Computed values

Calculations on a neutral Sb-on-P antisite (SbP) (site 1 of 2) in trigonal Ga6P2AsSb3 in No. 156 (vs. pure elements, 36 atoms/cell) with GGA-PBEsol yield an E_form of 0.34 eV.
With r2SCAN+SOC, we obtain for a neutral Pb-on-Se antisite (PbSe) (site 2 of 5) in trigonal Sn4Pb2Se5Te in No. 156 (vs. pure elements, 36 atoms/cell) (remark: doubtful: it includes the strain energy of another functional's geometry) an E_form of 2.25 eV.
Calculations on a neutral Se monovacancy (VSe) in tetragonal Tl5Se2I in No. 140 (vs. pure elements, 32 atoms/cell) with optB88-vdW (remark: doubtful: it includes the strain energy of another functional's geometry) yield an E_form of 2.26 eV.
With HSE, we obtain for a neutral Co-on-Al antisite (CoAl) (next to 6 Al, 2 Co, 4 Ni and 2 Rh) in orthorhombic RhCoNi4Al6 intermetallic in No. 25 (vs. pure elements, 24 atoms/cell) (remark: doubtful: it includes the strain energy of another functional's geometry) an E_form of 1.19 eV.
With GGA-PBEsol, we obtain for a neutral O monovacancy (VO) (next to 4 Cu) in cubic Cu5ZnO8 (copper zinc oxide) in No. 216 (vs. pure elements, 28 atoms/cell) an E_form of 0.57 eV.
With r²SCAN, we obtain for a neutral Zn monovacancy (VZn) in cubic HfRh2Zn intermetallic in No. 225 (vs. pure elements, 32 atoms/cell) an E_form of 2.48 eV.
Calculations on a neutral He interstitial in RbCO2 in Pbam (32-atom cell, from the pure elements) with GGA-PBEsol yield an E_form of 0.46 eV.
Calculations on a neutral Zn monovacancy (VZn) (site 1 of 6) in trigonal Zn6SSe2Te3 in No. 156 (vs. pure elements, 36 atoms/cell) with GGA-PBEsol yield an E_form of 2.01 eV.
Calculations on a neutral Sc monovacancy (VSc) (site 3 of 3) in orthorhombic Sc4TeSe3 in No. 47 (vs. pure elements, 32 atoms/cell) with GGA-PBEsol yield an E_form of 0.49 eV.
Calculations on a neutral Ge monovacancy (VGe) in rhombohedral La8Ge3Se5 in No. 166 (vs. pure elements, 32 atoms/cell) with r2SCAN+SOC (remark: doubtful: it includes the strain energy of another functional's geometry) yield an E_form of 2.89 eV.
Calculations on a neutral Au-on-Ca antisite (AuCa) in cubic BaCaAu2 intermetallic in No. 225 (vs. pure elements, 32 atoms/cell) with r²SCAN yield an E_form of 0.49 eV.
Calculations on a neutral Cr-on-Ti antisite (site 2 of 2) in Ti4VCrN6 in C2/m (24-atom cell, from the pure elements) with r²SCAN (remark: doubtful) yield an E_form of 2.05 eV.
Calculations on a neutral Pd-on-Ni antisite (11-fold site) in Zr3PdNi3As4 in Pm (33-atom cell, from the pure elements) with r2SCAN+rVV10 (remark: doubtful: it includes the strain energy of another functional's geometry) yield an E_form of -0.16 eV.
Calculations on a neutral Ni-on-Au antisite (NiAu) in tetragonal La2Ni3AuAs4 (lanthanum nickel gold arsenide) in No. 115 (vs. pure elements, 40 atoms/cell) with OFR2 (remark: doubtful: it includes the strain energy of another functional's geometry) yield an E_form of -0.69 eV.
With optB88-vdW, we obtain for a neutral O monovacancy (VO) in tetragonal Ba5Au2O8 (barium gold oxide) in No. 139 (vs. pure elements, 30 atoms/cell) an E_form of 2.94 eV.
With r²SCAN, we obtain for a neutral O monovacancy (VO) (site 3 of 8) in monoclinic Sr3CaSn4O12 (strontium calcium tin oxide) in No. 6 (vs. pure elements, 40 atoms/cell) an E_form of 4.70 eV.
Calculations on a neutral O self-interstitial (O_i) in cubic BaSr2O (barium strontium oxide) in No. 227 (vs. pure elements, 32 atoms/cell) with MS1 (remark: doubtful: it includes the strain energy of another functional's geometry) yield an E_form of -5.69 eV.
With PET-OMat-S (machine-learned potential), we obtain for a neutral Pt monovacancy (VPt) (next to 2 Ge and 10 Pt) in cubic Pt7Ge (platinum germanide) in No. 225 (supercell of 32 atoms, under germanium-rich conditions) an E_form of 0.45 eV.
Calculations on a neutral Te vacancy (site 2 of 2) in Hf5S2Se6Te2 in P3m1 (45-atom cell, from the pure elements) with r2SCAN+D3(BJ)-ATM (remark: doubtful: it includes the strain energy of another functional's geometry) yield an E_form of 2.94 eV.
Calculations on a neutral P-on-Ga antisite (PGa) in triclinic GaPO2S2 in No. 1 (vs. pure elements, 36 atoms/cell) with LDA (remark: doubtful: it includes the strain energy of another functional's geometry) yield an E_form of 2.63 eV.
Calculations on a neutral interstitial H atom (H_i) in orthorhombic SrLaAgSe3 (strontium lanthanum silver selenide) in No. 63 (vs. pure elements, 36 atoms/cell) with PET-OMat-S+D3(BJ) (machine-learned potential) yield an E_form of 1.41 eV.
With GGA-PBEsol, we obtain for a neutral Sb-on-As antisite (SbAs) (site 1 of 4) in tetragonal Ga8As5Sb3 in No. 81 (vs. pure elements, 32 atoms/cell) an E_form of 0.49 eV.
Calculations on a neutral N vacancy (site 4 of 4) in Ti5NbC2N4 in P3m1 (48-atom cell, from the pure elements) with GGA-PBEsol yield an E_form of 2.84 eV.
Calculations on a neutral Ge-on-Sn antisite (GeSn) in monoclinic SnGeSe3 in No. 14 (vs. pure elements, 40 atoms/cell) with rVV10 yield an E_form of 0.53 eV.